First-principles data

r²SCAN+U run on LaMoO₃ in R-3c finished: max. AM spin splitting = 0.11 eV, energy by which the lowest altermagnetic ordering is favored over its best non-AM competitor = 31.9 meV per magnetic atom
r²SCAN+U run on FeO₃ in C2/m finished: max. AM spin splitting = 0.78 eV, mean altermagnetic spin-splitting energy ⟨ΔE⟩ = 0.125 eV, energy by which the lowest altermagnetic ordering is favored over its best non-AM competitor = 29.8 meV per magnetic atom
DFT-r2SCAN run on Sr3BiMnFeSb2O12 in Cc finished: max. AM spin splitting = 0.23 eV, mean altermagnetic spin-splitting energy ⟨ΔE⟩ = 0.060 eV, energy by which the lowest altermagnetic ordering is favored over its best non-AM competitor = 11.7 meV per magnetic atom
r²SCAN+U run on Li₂V₃O₅ in P4₁ finished: max. AM spin splitting = 0.19 eV, mean altermagnetic spin-splitting energy ⟨ΔE⟩ = 0.036 eV, energy by which the lowest altermagnetic ordering is favored over its best non-AM competitor = 24.1 meV per magnetic atom
r²SCAN+U run on MnO in P6₃/mmc finished: max. AM spin splitting = 0.17 eV, mean altermagnetic spin-splitting energy ⟨ΔE⟩ = 0.021 eV, energy by which the lowest altermagnetic ordering is favored over its best non-AM competitor = 0.2 meV per magnetic atom
DFT-r2SCAN run on KMnMoO₄F in C2/c finished: max. AM spin splitting = 0.33 eV, mean altermagnetic spin-splitting energy ⟨ΔE⟩ = 0.083 eV, energy by which the lowest altermagnetic ordering is favored over its best non-AM competitor = 1.7 meV per magnetic atom
r²SCAN+U run on Sr5Fe3F19 in Cc finished: max. AM spin splitting = 0.04 eV, mean altermagnetic spin-splitting energy ⟨ΔE⟩ = 0.006 eV, energy by which the lowest altermagnetic ordering is favored over its best non-AM competitor = 0.0 meV per magnetic atom